Task: estimate the r2SCAN+rVV10 result for SnSbAs (#44).
Answer: average Bader charge of Sn 0.57 e, average Bader charge of Sb 0.05 e and average Bader charge of As -0.62 e

Q: What does r²SCAN give for KMnUS3 (Cmcm)?
A: The average Bader charge of K is 0.84 e, the average Bader charge of Mn is 1.02 e, the average Bader charge of U is 1.95 e and the average Bader charge of S is -1.27 e.

Q: What does r²SCAN give for titanium (#191)?
A: The average Bader charge of Ti is 0.07 e.

Q: What does r²SCAN give for VCo2Ga3 (#123)?
A: The average Bader charge of V is 0.63 e, the average Bader charge of Co is -0.32 e and the average Bader charge of Ga is 0.00 e.